First-principles data

formula & space group & case & measured & functional & remark & static dielectric constant κ \\
\hline
BaSr$_{3}$O$_{3}$ & R3m, rhombohedral & - & - & GGA-PBEsol & doubtful & 18 \\
NaAuBaTe$_{2}$ & P2/c, monoclinic & - & - & GGA-PBEsol & - & 12 \\
Mg$_{4}$S$_{2}$SeTe & Pm, monoclinic & - & - & GGA-PBEsol & - & 8 \\
dimagnesium carbide & Fm-3m, cubic & (110)-plane biaxial strain: +2.25% & - & r2SCAN+D4 & - & 16 \\
cubic cesium silver bismuth chloride & - & (001)-plane biaxial strain: -2.4% & - & GGA-PBEsol & - & 14 \\
palladium selenate & C2/c, monoclinic & uniaxially strained by +3.6% along [100], zero transverse strain & - & GGA-PBEsol & - & 6 \\
anatase TiO2 & I41/amd & - & static permittivity 31 (anatase, 298 K, at 1 MHz) & PBEsol+U & - & 29 \\
Zn$_{4}$S$_{2}$SeTe & Pm, monoclinic & - & - & GGA-PBEsol & doubtful & 10 \\